Calculated properties

| Formula | Symmetry | Functional | Remark | Formation energy per atom [eV/atom] |
|---|---|---|---|---|
| triclinic As$_{8}$GeSi$_{2}$SnZn$_{4}$ | P1 | MS1 | doubtful: it includes the strain energy of another functional's geometry | -0.12 |
| monoclinic Cl$_{4}$F$_{4}$Ge$_{2}$Sn | C2/m | DFT (LDA) | doubtful: it includes the strain energy of another functional's geometry | -1.71 |
| hexagonal IrLuSn | P$\bar{6}$2m | DFT (r2SCAN) | - | -0.90 |
| Zr6ZnSb2 | P-62m | OFR2 | doubtful: it includes the strain energy of another functional's geometry | -0.59 |
| SrPb3O4 | Pm-3m | WC | - | -1.54 |
| orthorhombic Cs$_{2}$P$_{3}$ | Fmmm | AM05 | - | -0.48 |
| Sc5S6 | C2/m | PET-OMat-S (machine-learned potential) | - | -1.96 |
| hexagonal In$_{3}$Mg$_{4}$ | P6$_{3}$/m | DFT (LDA) | doubtful: it includes the strain energy of another functional's geometry | -0.09 |